Ti2NbAl5 [I4/mmm], (100) surface, 3.9 Å film by DFT-PBEsol => surface energy per unit area 1.9 J m-2
Hf6VAs2 [#157], Zr-for-Hf substitution (12-fold site), on 1 of 18 sublattice sites by DFT-r2SCAN => ΔE_sub 0.0 eV
Hf3NbCN2 [#44], (010) facet, 11.3 Å thick layer by MACE-MPA-0 (machine-learned potential) => surface energy per unit area 1.7 J m-2
ZrW2MoN2 [P4mm], (110) surface, 8.5 Å film by r2SCAN+rVV10 => electronic density of states near the Fermi level (within about 0.2 eV) 0.607 states/eV per atom
Ti4Ir3, (10-10) slab, around 13 angstroms thick, outermost titanium swapped out for hafnium by DFT-PBEsol (remark: doubtful: the average over energy may be far from the value at the Fermi level itself, and can even change the other way) => electronic density of states near the Fermi level (within about 0.2 eV) 0.777 states/eV per atom
Y2Pt [#62], Au-for-Pt substitution, on 1 of 8 sublattice sites by DFT-r2SCAN => lattice parameter along the a axis 7.150 Å, b 4.813 Å, unit cell dimension c 8.830 Å, average nearest-neighbor distance at the 7-coordinate dopant site 3.013 Å, volume change per atom 0.585 %
LiSbS [#11] by PET-OMAD-S (machine-learned potential) (remark: without LO-TO splitting) => top zone-centre optical mode 397 1/cm
Pb5CdSe3Te3 [#25], Au-for-Pb substitution (site 3 of 5), on 1 of 10 sublattice sites by optPBE-vdW (remark: doubtful: it includes the strain energy of another functional's geometry) => ΔE_sub 1.5 eV
L12 NbRu3, Zn-for-Nb substitution, on 1 of 8 sublattice sites by SevenNet-l3i5 (machine-learned potential) => ΔE_sub 0.7 eV
CuPSe [Pnma], (001) surface, 8.0 Å film by HISS (remark: doubtful: it includes the strain energy of another functional's geometry) => surface energy per unit area 1.2 J m-2
VIr8, (110) film, about 11 Å thick ({100} on the underlying cubic axes), with Co for the outermost Ir by SOGGA => computed band gap 0.0 eV
TiMoAlC [#186] by DFT-r2SCAN => formation energy per atom -0.6 eV/atom
Mg2PdAl [#194], (0001) facet, 17.2 Å thick layer by rev-vdW-DF2 => workfunction 3.2 eV
In2AsSb [Pm], Sn substituting for Sb (site 3 of 3), 1 in 6 by DFT-r2SCAN => ΔE_sub 0.9 eV
Ca3Mg2In3 [Immm], (010) surface, 4.9 Å film by DFT-r2SCAN => surface energy per unit area 0.5 J m-2
Ti4NiCu3 [#25] by DFT-PBEsol => V/N 14 A^3/atom